DFT results

Sr3NiO [Pm-3m] by PET-OMat-S (machine-learned potential) => longitudinal acoustic velocity (polycrystalline average) 3.267 km s⁻¹, S-wave velocity of the polycrystalline material 1.367 km s⁻¹, Debye temperature derived from elastic moduli 154.1 K
NiTe2 (nickel ditelluride) [Pa-3] by r2SCAN meta-GGA => longitudinal acoustic velocity (polycrystalline average) 4.056 km s⁻¹, S-wave velocity of the polycrystalline material 2.158 km s⁻¹, Debye temperature derived from elastic moduli 256.9 K
RuPdSb [F-43m] by PET-OMat-S (machine-learned potential) => longitudinal acoustic velocity (polycrystalline average) 4.653 km s⁻¹, S-wave velocity of the polycrystalline material 2.160 km s⁻¹, Debye temperature derived from elastic moduli 271.9 K
MgCd3Te4 [P-43m] by PET-OMat-S (machine-learned potential) => longitudinal acoustic velocity (polycrystalline average) 3.192 km s⁻¹, S-wave velocity of the polycrystalline material 1.568 km s⁻¹, Debye temperature derived from elastic moduli 159.0 K
HfFeCo4 [F-43m] by PET-OMat-S (machine-learned potential) => longitudinal acoustic velocity (polycrystalline average) 4.775 km s⁻¹, S-wave velocity of the polycrystalline material 2.227 km s⁻¹, Debye temperature derived from elastic moduli 319.7 K
Co2NiSn [P4/mmm] by DFT (PBEsol) (remark: doubtful: it relaxed to a cell whose proportions differ from the given one's by over 8%) => longitudinal acoustic velocity (polycrystalline average) 5.582 km s⁻¹, S-wave velocity of the polycrystalline material 2.919 km s⁻¹, Debye temperature derived from elastic moduli 419.9 K
Ni7Sb [Fm-3m] by PET-OMat-S (machine-learned potential) => longitudinal acoustic velocity (polycrystalline average) 5.335 km s⁻¹, S-wave velocity of the polycrystalline material 2.662 km s⁻¹, Debye temperature derived from elastic moduli 390.2 K
TiFe4In [F-43m] by DFT-LDA (remark: doubtful) => longitudinal acoustic velocity (polycrystalline average) 6.154 km s⁻¹, S-wave velocity of the polycrystalline material 3.273 km s⁻¹, Debye temperature derived from elastic moduli 471.9 K
Eu [P63/mmc] by r2SCAN meta-GGA => longitudinal acoustic velocity (polycrystalline average) 2.286 km s⁻¹, S-wave velocity of the polycrystalline material 1.339 km s⁻¹, Debye temperature derived from elastic moduli 127.1 K [measured: Eu (Im-3m): longitudinal speed of sound 1.931 km/s (293 K), transverse speed of sound 1.237 km/s (293 K), Debye temperature 107 K (low-temperature value)]
TaFe4Au [F-43m] by MACE-MPA-0 (machine-learned potential) => longitudinal acoustic velocity (polycrystalline average) 5.013 km s⁻¹, S-wave velocity of the polycrystalline material 2.707 km s⁻¹, Debye temperature derived from elastic moduli 379.4 K
CsIBr6 [C2/m] by DFT (PBEsol) => longitudinal acoustic velocity (polycrystalline average) 1.938 km s⁻¹, S-wave velocity of the polycrystalline material 1.081 km s⁻¹, Debye temperature derived from elastic moduli 105.9 K
Se (selenium) [Pm-3m], under 1.5 GPa pressure by PET-OMat-S (machine-learned potential) => longitudinal acoustic velocity (polycrystalline average) 3.348 km s⁻¹, S-wave velocity of the polycrystalline material 0.728 km s⁻¹, Debye temperature derived from elastic moduli 88.13 K [measured: Se (P3121) at ambient pressure: Debye temperature 151.7 K (0 to 4.5 K, calorimetric); Se (amorphous) at ambient pressure: longitudinal speed of sound 1.84 km/s (290 K), transverse speed of sound 0.96 km/s (290 K)]
FeMn2Si2 [Immm] by DFT (PBEsol) => longitudinal acoustic velocity (polycrystalline average) 6.666 km s⁻¹, S-wave velocity of the polycrystalline material 3.618 km s⁻¹, Debye temperature derived from elastic moduli 526.8 K
Cr4CoGaS8 [F-43m] by MACE-MPA-0 (machine-learned potential) => longitudinal acoustic velocity (polycrystalline average) 5.182 km s⁻¹, S-wave velocity of the polycrystalline material 2.969 km s⁻¹, Debye temperature derived from elastic moduli 376.9 K
VCu3 [Pm-3m] by MACE-MPA-0 (machine-learned potential) => longitudinal acoustic velocity (polycrystalline average) 4.797 km s⁻¹, S-wave velocity of the polycrystalline material 2.339 km s⁻¹, Debye temperature derived from elastic moduli 334.8 K
Co2NiRuAl4 [Pmm2] by r2SCAN meta-GGA => longitudinal acoustic velocity (polycrystalline average) 7.319 km s⁻¹, S-wave velocity of the polycrystalline material 4.313 km s⁻¹, Debye temperature derived from elastic moduli 622.2 K
LaCr7O12 [Im-3] by MACE-MPA-0 (machine-learned potential) => longitudinal acoustic velocity (polycrystalline average) 7.642 km s⁻¹, S-wave velocity of the polycrystalline material 3.951 km s⁻¹, Debye temperature derived from elastic moduli 599.7 K
LiIrNiGa [F-43m] by PET-OMat-S (machine-learned potential) => longitudinal acoustic velocity (polycrystalline average) 4.733 km s⁻¹, S-wave velocity of the polycrystalline material 2.489 km s⁻¹, Debye temperature derived from elastic moduli 357.4 K
Ba2CdWO6 [Fm-3m], in the unit cell of Ba2ZnWO6 by SevenNet-l3i5 (machine-learned potential) => longitudinal acoustic velocity (polycrystalline average) 5.767 km s⁻¹, S-wave velocity of the polycrystalline material 2.836 km s⁻¹, Debye temperature derived from elastic moduli 392.7 K
CaMn2O3 [Cmmm] by DFT (PBEsol) => longitudinal acoustic velocity (polycrystalline average) 6.606 km s⁻¹, S-wave velocity of the polycrystalline material 3.836 km s⁻¹, Debye temperature derived from elastic moduli 559.1 K
Sr2ScAgO6 [Fm-3m] by MACE-MPA-0 (machine-learned potential) => longitudinal acoustic velocity (polycrystalline average) 6.007 km s⁻¹, S-wave velocity of the polycrystalline material 3.198 km s⁻¹, Debye temperature derived from elastic moduli 447.0 K
Mg2ZrTaN4 [Imma], Imma order with 62% unlike pairs by DFT (PBEsol) => longitudinal acoustic velocity (polycrystalline average) 7.847 km s⁻¹, S-wave velocity of the polycrystalline material 4.778 km s⁻¹, Debye temperature derived from elastic moduli 716.3 K
MnFe4Pt3Pd4 [Pmmm], on the lattice of MnFe4Pt3Ni4 by r2SCAN meta-GGA => longitudinal acoustic velocity (polycrystalline average) 5.775 km s⁻¹, S-wave velocity of the polycrystalline material 2.799 km s⁻¹, Debye temperature derived from elastic moduli 401.2 K
LuMn6Se8 [Fm-3m] by PET-OMat-S (machine-learned potential) (remark: not the ground state) => longitudinal acoustic velocity (polycrystalline average) 3.488 km s⁻¹, S-wave velocity of the polycrystalline material 1.608 km s⁻¹, Debye temperature derived from elastic moduli 174.1 K
ordered In0.4Al0.6As0.6Sb0.4 [Imm2] by DFT (PBEsol) => longitudinal acoustic velocity (polycrystalline average) 4.511 km s⁻¹, S-wave velocity of the polycrystalline material 2.472 km s⁻¹, Debye temperature derived from elastic moduli 272.4 K
ordered Ga0.5Al0.5BAs2 [Ima2] by PET-OMat-S (machine-learned potential) => longitudinal acoustic velocity (polycrystalline average) 5.859 km s⁻¹, S-wave velocity of the polycrystalline material 3.446 km s⁻¹, Debye temperature derived from elastic moduli 428.6 K
V7AlN2 [Fm-3m] by PET-MAD-S 1.6 (machine-learned potential) => longitudinal acoustic velocity (polycrystalline average) 6.794 km s⁻¹, S-wave velocity of the polycrystalline material 2.674 km s⁻¹, Debye temperature derived from elastic moduli 393.8 K
MoFe3Te4 [P-43m] by MACE-MPA-0 (machine-learned potential) => longitudinal acoustic velocity (polycrystalline average) 2.287 km s⁻¹, S-wave velocity of the polycrystalline material 1.364 km s⁻¹, Debye temperature derived from elastic moduli 152.8 K
TaNi5 [F-43m] by EAM (force field) => longitudinal acoustic velocity (polycrystalline average) 4.679 km s⁻¹, S-wave velocity of the polycrystalline material 2.398 km s⁻¹, Debye temperature derived from elastic moduli 350.6 K
V3NiN [Pm-3m] by MACE-MPA-0 (machine-learned potential) => longitudinal acoustic velocity (polycrystalline average) 7.414 km s⁻¹, S-wave velocity of the polycrystalline material 3.784 km s⁻¹, Debye temperature derived from elastic moduli 557.5 K
Cu7Sn [Fm-3m] by GFN1-xTB (tight binding) => longitudinal acoustic velocity (polycrystalline average) 4.113 km s⁻¹, S-wave velocity of the polycrystalline material 1.929 km s⁻¹, Debye temperature derived from elastic moduli 268.2 K
perovskite-type NdRh3B by CHGNet 0.3.0 (machine-learned potential) => longitudinal acoustic velocity (polycrystalline average) 4.343 km s⁻¹, S-wave velocity of the polycrystalline material 1.639 km s⁻¹, Debye temperature derived from elastic moduli 222.0 K